Computed values

Compound; Symmetry; Case; Method; Remark; Result
hexagonal NbWTe4; P-6m2; neutral Li interstitial, 24-atom simulation cell, with respect to the elemental phases; r2SCAN+rVV10; doubtful: it includes the strain energy of another functional's geometry; ΔEf -1.14 eV
orthorhombic Zr5TiN6; Pmmm; substitutional Nb on the Zr site (site 1 of 3), 1/10 substitution; PBEsol; -; substitution energy E_sub 1.39 eV